## fcc-Al(111)/B20-CoSi(001) interface, from bottom to top, interface supercell of 15:5 surface cells, strain no more than 3%, close-packed rows 3° off those of the crystal before
DFT (r2SCAN) results
remark: an idealized interface
vertical spacing between the top Al plane and the bottom CoSi plane: 2.40 Å
smallest Al–Si spacing between the lower Al and the upper CoSi: 2.48 Å
smallest Al–Co spacing between the lower Al and the upper CoSi: 2.32 Å

## the Al-terminated θ-CuAl2(110) / 3 atomic planes of N-terminated rock-salt TiN(111) / Al-terminated θ-CuAl2(110) junction, listed from the bottom up, matched at 7:19:7 surface cells, strained by up to 1.8%, each crystal's close-packed rows turned from the last one's by 10° then 10°
DFT (r2SCAN) results
remark: an idealized interface; a layer is distorted or partly rebuilt; a lower structure may exist
interlayer separation d (TiN/upper CuAl₂): 0.93 Å
nearest-neighbor N-Al distance (shortest) across the upper TiN/CuAl₂ interface: 1.87 Å
nearest-neighbor N-Cu distance (shortest) across the upper TiN/CuAl₂ interface: 1.99 Å
nearest-neighbor Ti-Al distance (shortest) across the upper TiN/CuAl₂ interface: 2.65 Å
nearest-neighbor Ti-Cu distance (shortest) across the upper TiN/CuAl₂ interface: 2.97 Å

## 7 atomic planes of hcp Ru(0001) sandwiched between two fcc Ir(111) electrodes, listed from the bottom up, strained by up to 0.4%, close-packed rows parallel, the two leads twinned
DFT (r2SCAN) results
remark: an idealized interface
layer spacing where the lower iridium meets the ruthenium: 2.17 Å
minimum Ir-Ru distance between the bottom Ir layer and the Ru layer: 2.68 Å

## the fcc Rh(111) / Rh2Si-terminated MnP-type RhSi(101) junction, listed from the bottom up, matched at 12:3 surface cells, strained by up to 2.4%, close-packed rows parallel
DFT (r2SCAN) results
remark: an idealized interface
vertical spacing between the top Rh plane and the bottom RhSi plane: 2.15 Å